With TASK, we obtain for a neutral vacant bromine site (site 3 of 3) in K<sub>2</sub>Li<sub>3</sub>Br<sub>5</sub> (C2/m) (30 atoms per supercell) (remark: doubtful: the cell's symmetry or starting geometry may have kept it from a lower structure) a net spin magnetic moment per cell of 1 μ_B and a highest spin magnetic moment among all atomic sites of 0.007 μ_B.

Calculations on chlorine at the oxygen position (site 1 of 3) in SnGa<sub>2</sub>O<sub>4</sub> (Ama2) (on 1 of 24 sublattice sites) with DFT-r2SCAN yield a substitution energy of 3.68 eV.

Calculations on Ti4GaSiC2 (P-6m2) with DFT-r2SCAN yield a mean density of states in a window of roughly ±0.4 eV centred on E<sub>F</sub> of 0.358 states/eV per atom.

With AM05, we obtain for calcium at the lanthanum position in BaLaCuSe<sub>3</sub> (Pnma) (on 1 of 8 sublattice sites) (remark: doubtful: it includes the strain energy of another functional's geometry) a substitution energy of 1.39 eV.

Calculations on Hf<sub>5</sub>PtZn<sub>4</sub> (P4/mmm) with SOGGA (remark: doubtful: it includes the strain energy of another functional's geometry) yield an E<sub>f</sub> of -0.36 eV atom⁻¹.

With r2SCAN+SOC, we obtain for a neutral vacant nitrogen site (next to 1 Ca, 3 Y and 2 Zr) in CaY<sub>3</sub>Zr<sub>2</sub>N<sub>6</sub> (C2/m) (36-atom supercell, elemental reference states) (remark: doubtful: it includes the strain energy of another functional's geometry) an energy of formation of 4.18 eV.

Calculations on Ca substituting for In in Bi2Te3-type In2Te3 (R-3m) (1 in 14) with DFT-HSE06 (remark: doubtful: the cells may differ in a second way, such as a distortion that only some of them made, so their differences needn't come from the stated change) yield a mean density of states in a window of roughly ±0.4 eV centred on E<sub>F</sub> of 0.318 states/eV per atom.

With r2SCAN+D3(BJ)-ATM, we obtain for ZrTiSe<sub>4</sub> (P2/m) a mean density of states in a window of roughly ±0.4 eV centred on E<sub>F</sub> of 0.179 states/eV per atom.

Calculations on a neutral Pd vacancy (next to 2 Au, 2 Fe and 8 Pd) in Fe2Pd6Au (Fmmm) (27-atom cell) with DFT-r2SCAN yield a mean density of states in a window of roughly ±0.4 eV centred on E<sub>F</sub> of 0.629 states/eV per atom, a DOS spin polarization near E<sub>F</sub> of -52.86 %, a net spin magnetic moment per cell of 25.45 μ_B and a highest spin magnetic moment among all atomic sites of 3.507 μ_B.

With rVV10, we obtain for neutral interstitial tellurium in Nb<sub>3</sub>WSeTe<sub>7</sub> (Cm) (36 atoms per supercell) a mean density of states in a window of roughly ±0.4 eV centred on E<sub>F</sub> of 0.637 states/eV per atom.

Calculations on the (010) surface of Ga<sub>3</sub>AlSeTe<sub>5</sub> (Cm) (8.3 Å slab) with HISS yield a computed band-gap energy of 2.35 eV.

With DFT-PBEsol, we obtain for the (10-10) surface of NiPo (P63/mmc) (10.8 Å film) a surface energy per unit area of 0.66 J m⁻².

Calculations on the (001) surface of IrAsTe (P2<sub>1</sub>3) (15.4 Å slab) with DFT-PBEsol yield a CBM depth below vacuum of 4.63 eV.

With BEEF-vdW, we obtain for the (10-10) surface of Zr<sub>3</sub>IrGa<sub>5</sub> (P-62m) (5.7 Å slab) a workfunction of 3.87 eV.

With DFT (LDA), we obtain for a neutral In vacancy (site 2 of 2) in KYIn2Cl6 (R3) (30-atom cell) a net spin magnetic moment per cell of 1 μ_B and a highest spin magnetic moment among all atomic sites of 0.359 μ_B.

With r2SCAN+rVV10, we obtain for an atomically thin sheet of ZrMoTe<sub>4</sub> (Cm) (2-layer slab) a workfunction of 5.37 eV.

With DFT (LDA), we obtain for the (010) surface of AgBi<sub>2</sub>S<sub>3</sub>Cl (P2<sub>1</sub>/m) (6.0 Å slab) an ionization potential (IP) of 5.44 eV.

With DFT-r2SCAN, we obtain for a neutral Zn vacancy in CaPt2ZnSi (P4/nmm) (30-atom cell) a mean density of states in a window of roughly ±0.4 eV centred on E<sub>F</sub> of 0.426 states/eV per atom.

With DFT-r2SCAN, we obtain for an atomically thin sheet of BiInSb<sub>2</sub>Te<sub>6</sub> a lattice parameter along the a axis of 4.304 Å, a lattice parameter b of 7.475 Å and an out-of-plane distance between the outermost atoms of 7.361 Å.

Calculations on iodine at the bromine position in Cs<sub>2</sub>SCl<sub>4</sub>Br<sub>2</sub> (I4/mmm) (on 1 of 8 sublattice sites) with r2SCANh yield a computed maximum gap around the Fermi energy of 2.379 eV and a computed energy of the lowest unoccupied state relative to the highest occupied state of 2.379 eV.

With r2SCAN+rVV10, we obtain for Co4In3Sn4Pb (Amm2) an average volume per atom of 18.2 A^3/atom.

With MVS, we obtain for IrCo<sub>6</sub>Ni (P-6m2) a mean density of states in a window of roughly ±0.4 eV centred on E<sub>F</sub> of 0.800 states/eV per atom, a DOS spin polarization near E<sub>F</sub> of -63.18 % and a highest spin magnetic moment among all atomic sites of 1.918 μ_B.

With DFT-PBEsol, we obtain for Sb substituting for Mg in akimotoite (MgSiO3) (R-3) (1 in 14) (remark: doubtful: the cell isn't fully relaxed) a substitution energy of 8.38 eV.

With DFT-HSE06, we obtain for the (110) surface of BaSr<sub>3</sub>Cu<sub>2</sub> (C2/m) (4.2 Å slab) a mean density of states in a window of roughly ±0.2 eV centred on E<sub>F</sub> of 0.719 states/eV per atom.

Calculations on titanium at the magnesium position in wurtzite MgTe (P6<sub>3</sub>mc) (on 1 of 24 sublattice sites) with DFT-HSE06 yield a substitution energy of 0.82 eV.

With DFT-HSE06, we obtain for the (100) surface of Ba<sub>3</sub>SiCl<sub>2</sub> (Immm) (9.4 Å slab) a CBM depth below vacuum of 1.92 eV.

With PET-MAD-S 1.6 (machine-learned potential), we obtain for Sb substituting for Ge in MgYGe (I4/mmm) (1 in 10) a substitution energy of -0.46 eV.

Calculations on tellurium at the arsenic position in Sr<sub>2</sub>Cr<sub>3</sub>As<sub>2</sub>O<sub>2</sub> (C2) (on 1 of 8 sublattice sites) with PBEsol+DMFT yield a highest long-lived on-site d-electron moment in the paramagnetic (PM) phase of 3.678 μ_B and a largest equal-time local magnetic moment of any d shell of 3.780 μ_B.

Calculations on Au<sub>2</sub>Cu<sub>4</sub>MgZn (C222) with PET-MAD-S 1.6 (machine-learned potential) yield an average volume per atom of 14.0 A^3/atom.

Calculations on CaTiF6 (Fm-3m) with DFT-PBEsol yield a computed band-gap energy of 4.82 eV.

Calculations on the (110) surface of AcOH (F-43m) (4.1 Å slab) with DFT-HSE06 yield a CBM depth below vacuum of 0.92 eV.

With DFT-r2SCAN, we obtain for PbHf<sub>2</sub>ZrO<sub>7</sub> (P2<sub>1</sub>/m) a CBM effective mass of 0.92 m0.